Computed values

Calculations on holes in the valence band of CdSnAsP (space group I212121, no. 24) with r2SCAN+SOC (remark: The undoped crystal's own electrons and holes change the coefficient by 10 μV/K or more up to 10¹⁸ per cm³ at 600 K and up to 10¹⁹ at 900 K, and the second set's often at heavier doping and lower temperature too. Those values, of which some even have their sign reversed, hang on the gap, and on giving electrons and holes the same relaxation time. r2SCAN usually makes a gap too narrow. HSE06 gives these bands a gap of 0.75 eV) yield a thermoelectric power at 600 K and a carrier density of 1e+18 cm⁻³ of 437 uV/K, a thermoelectric power at 600 K and a carrier density of 1e+19 cm⁻³ of 380 uV/K, a thermoelectric power at 600 K and a carrier density of 1e+20 cm⁻³ of 208 uV/K and a thermoelectric power at 600 K and a carrier density of 1e+21 cm⁻³ of 86 uV/K. With HSE06+SOC, we obtain for conduction electrons in alpha-mercury sulfide a thermoelectric power at 600 K and a carrier density of 1e+18 cm⁻³ of -495 uV/K, a thermoelectric power at 600 K and a carrier density of 1e+19 cm⁻³ of -298 uV/K and a thermoelectric power at 600 K and a carrier density of 1e+20 cm⁻³ of -122 uV/K. Calculations on holes in the valence band of strontium trisulfide (space group Aea2, no. 41) with HSE06+SOC yield a thermoelectric power at 600 K and a carrier density of 1e+18 cm⁻³ of 543 uV/K, a thermoelectric power at 600 K and a carrier density of 1e+19 cm⁻³ of 346 uV/K, a thermoelectric power at 600 K and a carrier density of 1e+20 cm⁻³ of 163 uV/K and a thermoelectric power at 600 K and a carrier density of 1e+21 cm⁻³ of 49 uV/K. With HSE06+SOC, we obtain for electrons in Sr3Lu4O9 (space group R32) a thermoelectric power at 600 K and a carrier density of 1e+18 cm⁻³ of -483 uV/K, a thermoelectric power at 600 K and a carrier density of 1e+19 cm⁻³ of -288 uV/K and a thermoelectric power at 600 K and a carrier density of 1e+20 cm⁻³ of -116 uV/K.